gaseous SiF3(NEtMe), name: (ethylmethylamino)trifluorosilane by G0W0@ωB97X-D3(BJ)//ωB97X-D3(BJ) (remark: not checked against measurements) => binding energy of occupied level 15 (counted from the highest, with levels of like energy grouped) 20.8 eV, binding energy of occupied level 16 (counted from the highest, with levels of like energy grouped) 22.6 eV, binding energy of occupied level 17 (counted from the highest, with levels of like energy grouped) 24.6 eV, binding energy of occupied level 18 (counted from the highest, with levels of like energy grouped) 28.6 eV, binding energy of occupied level 19 (counted from the highest, with levels of like energy grouped) 37.5 eV, binding energy of occupied level 20 (counted from the highest, with levels of like energy grouped) 38.3 eV